Calculated properties

Q: What does r2SCAN meta-GGA give for a W_Hf center in orthorhombic HfO2 (Pca21) (remark: some electrons of W_Hf(-6) may be the host's own; W_Hf(-6) may not be converged; the host may rearrange around W_Hf(-6))?
A: The metastable (6-/5-) transition level above the valence band is 4.97 eV.